Formula  System  Functional  Remark  ΔETS relative to the clean surface (gas-phase reference for both) [eV]
the reaction Ru(MeCp)2* → Ru(MeCp)* + (MeCp)* on Ru(0001) precovered with 1.3 (MeCp) per nm²  1.59 nm² cell  r2SCAN+rVV10//rev-vdW-DF2  the same calculation in rev-vdW-DF2 missed its lab check on clean surfaces' barriers; the clean surface was searched harder than the layer; DFT didn't follow the whole path; the clean surface's value is doubtful  0.63